Formula  Symmetry  Functional  Remark  Formation energy [eV per atom]
AgLaS  P4/nmm, no. 129  hybrid DFT (HSE06)  doubtful: it includes the strain energy of another functional's geometry  -1.15
CsMg4P2Sb  P4/mmm, no. 123  hybrid DFT (HSE06)  -  -0.66